{"compound": "PbCdSTe", "space_group": "R3m", "system": "(11-20) surface, 4.2 Å film", "method": "AM05", "remark": "doubtful: it includes the strain energy of another functional's geometry", "surface energy σ [J/m²]": 0.2}
{"compound": "TiMn2O6", "space_group": "P-31m", "system": "neutral O_i, 27-atom cell, from the pure elements", "method": "MS-B86bl", "remark": "not the ground state; doubtful: it includes the strain energy of another functional's geometry", "E_f [eV]": 3.9}
{"compound": "LaSbP2 (010) surface", "space_group": "Cm", "system": "7.9 Å film", "method": "hybrid DFT (HSE06)", "remark": "doubtful: the cells may differ in a second way, such as a distortion that only some of them made, so their differences needn't come from the stated change", "theoretical VBM–CBM gap [eV]": 0.4}
{"compound": "Ca2Ir2In (100) surface", "space_group": "P4/mbm", "system": "10.3 Å film", "method": "DFT (r2SCAN)", "N(E) within ~0.2 eV of EF [states/eV per atom]": 0.459}